When tetragonal SnGe₂SiS₈ (P4̄, tetragonal) is calculated with MACE-MPA-0 (machine-learned potential), the lowest ω_opt(Γ) (< 0 if imaginary) is 55.73 1/cm.

When tetragonal ZnBe₄Se₅ (I4̄m2, tetragonal) is calculated with SevenNet-l3i5 (machine-learned potential), the Hill shear modulus is 38.93 GPa, the modulus of elasticity (Hill average) is 99.23 GPa, the second-order elastic constant C11 is 132.2 GPa, the second-order elastic constant C12 is 30.54 GPa, the second-order elastic constant C13 is 55.90 GPa and the second-order elastic constant C33 is 111.0 GPa.

We ran DFT-PBEsol on Ru2CuAl6 (P-3m1) and found that its density of states N(E) averaged over approximately EF ± 0.2 eV is 0.424 states/eV per atom, its Hill shear modulus is 39.96 GPa, its modulus of elasticity (Hill average) is 107.8 GPa, its second-order elastic constant C11 is 176.5 GPa, its second-order elastic constant C12 is 85.89 GPa and its second-order elastic constant C13 is 95.05 GPa.

We ran hybrid DFT (HSE06) on NbWMo4 (Cmm2) and found that its cell volume per atom is 15.8 Å3/atom.

We ran DFT (r2SCAN) on orthorhombic Zn₂CdS₂Se (Imm2, orthorhombic) and found that its E_form is -0.88 eV/atom.

When orthorhombic ruthenium diboride (RuB₂) (Pmmn, orthorhombic) (+0.75% shear strain between [001] and [100]) is calculated with hybrid DFT (HSE06), the lowest ω_opt(Γ) (< 0 if imaginary) is 151.5 1/cm.

We ran rSCAN on rhombohedral BiLi₂NaCl₆ (R3, rhombohedral) (remark: doubtful: it includes the strain energy of another functional's geometry) and found that its E_form is -1.70 eV/atom.

We ran DFT (r2SCAN) on orthorhombic Sn₂Si₂CGe₃ (Amm2, orthorhombic) (-3% uniaxial strain along [001]) (remark: doubtful: the k-mesh, or the interpolation on it, may be too coarse) and found that its density of states N(E) averaged over approximately EF ± 0.2 eV is 0.122 states/eV per atom.

When cubic Ir₃Cr (Pm3̄m, cubic) (+1% uniaxial strain along [111]) is calculated with DFT-PBEsol, the density of states N(E) averaged over approximately EF ± 0.2 eV is 0.717 states/eV per atom, the Fermi velocity averaged over the Fermi surface is 5.600 10⁵ m/s, the spin polarization around the Fermi energy is 40.82 %, the highest spin moment of any atom is 1.656 μB, the strain energy is 2.850 meV per atom and the longitudinal stress in uniaxial tension (+) or compression (−) is 6.693 GPa.

We ran r2SCAN+SOC on monoclinic In₆Hf₄ZnMg (C2/m, monoclinic) (remark: doubtful: it includes the strain energy of another functional's geometry) and found that its E_form is -0.25 eV/atom.

We ran DFT-PBEsol on orthorhombic WNbO₄ (Cmmm, orthorhombic) and found that its bulk modulus K is 279 GPa.

We ran SevenNet-l3i5 (machine-learned potential) on LaLiOSe (P4/nmm) and found that its cell volume per atom is 19.2 Å3/atom.

We ran hybrid DFT (HSE06) on rhombohedral TiBi₂CaO₆ (R3, rhombohedral) and found that its computed E_gap is 4.12 eV.

When orthorhombic CuAgO₂ (Pmna, orthorhombic) is calculated with hybrid DFT (HSE06) (remark: doubtful: the run may have ended in a false, metastable or unconverged electronic or spin state), the computed E_gap is 0.00 eV.

We ran hybrid DFT (HSE06) on tetragonal Zn₂CdMgS₄ (P4̄2m, tetragonal) (-2% biaxial strain in the (001) plane) and found that its out-of-plane strain ε⊥ for the (001) orientation is 2.424 %.

When tetragonal RhLaCa₂Sr (P4/mmm, tetragonal) is calculated with PBEsol+DMFT, the largest long-lived d-shell local moment in the paramagnetic state is 0.006 μB, the maximum instantaneous local moment of a d shell is 1.021 μB and the quasiparticle mass renormalisation is 1.006.

When monoclinic Ti₃Pb₂O₈ (C2/m, monoclinic) is calculated with rSCAN, the computed E_gap is 2.20 eV.

We ran DFT-PBEsol on hexagonal CdCaNH (P6₃mc, hexagonal) and found that its lowest ω_opt(Γ) (< 0 if imaginary) is 48.00 1/cm, its average ε∞ is 6.706 and its static refractive index n(0) averaged over directions is 2.590.

We ran PET-OMat-S (machine-learned potential) on Si4GeSn3 (P-43m) and found that its E_form is 0.14 eV/atom.

When monoclinic AlIn₃N₃Sb (Cm, monoclinic) is calculated with optB86b-vdW (remark: doubtful: it includes the strain energy of another functional's geometry), the E_form is -0.07 eV/atom.

When orthorhombic Sr₃AsSb (Pmmn, orthorhombic) is calculated with SevenNet-0 (machine-learned potential), the bulk modulus K is 28 GPa.

We ran r2SCAN+SOC on monoclinic AuAg₃CsRbSb₂ (Cm, monoclinic) and found that its E_form is -0.22 eV/atom.

We ran DFT (LDA) on tetragonal ZnCuPt (I4mm, tetragonal) and found that its density of states N(E) averaged over approximately EF ± 0.2 eV is 0.245 states/eV per atom and its Fermi velocity averaged over the Fermi surface is 8.923 10⁵ m/s.

We ran DFT (r2SCAN) on rock-salt YSb (Fm-3m) and found that its density of states N(E) averaged over approximately EF ± 0.4 eV is 0.105 states/eV per atom, its Hill shear modulus is 40.78 GPa, its modulus of elasticity (Hill average) is 101.0 GPa, its second-order elastic constant C11 is 152.9 GPa, its second-order elastic constant C12 is 19.99 GPa and its second-order elastic constant C44 is 29.09 GPa.

We ran GFN1-xTB (tight binding) on tetragonal platinum(II) sulfide (PtS) (P4₂/mmc, tetragonal) (-1.5% biaxial strain in the (100) plane) and found that its lowest ω_opt(Γ) (< 0 if imaginary) is 76.61 1/cm.

We ran DFT-PBEsol on orthorhombic AlGaPSb (P222₁, orthorhombic) and found that its effective mass of electrons is 0.10 m0.

When monoclinic W₂InScN₆ (Pm, monoclinic) (-3% biaxial strain in the (100) plane, other dimensions held) is calculated with DFT (r2SCAN), the computed E_gap is 1.82 eV.

We ran HISS on tetragonal GaAgMg₂Te₄ (I4̄2m, tetragonal) (+3% uniaxial strain along [001]) (remark: without LO-TO splitting) and found that its highest-frequency Γ mode without LO–TO splitting is 265 1/cm.

We ran DFT (r2SCAN) on monoclinic PtBaSb₂ (P2/m, monoclinic) (on the lattice of BaPtAs2) and found that its density of states N(E) averaged over approximately EF ± 0.2 eV is 0.144 states/eV per atom.

When hexagonal Sn₃Cu₂La (P6/mmm, hexagonal) is calculated with hybrid DFT (HSE06), the lowest ω_opt(Γ) (< 0 if imaginary) is -35.24 1/cm.

We ran SCAN+rVV10 on KRbGeAs2 (Ima2) (remark: doubtful: it includes the strain energy of another functional's geometry) and found that its E_form is -0.48 eV/atom.

When orthorhombic zinc indate (ZnIn₂O₄) (Imma, orthorhombic) (on the lattice of ZnGa2O4) is calculated with DFT (LDA), the computed lowest direct band-gap energy E_dir is 0.949 eV.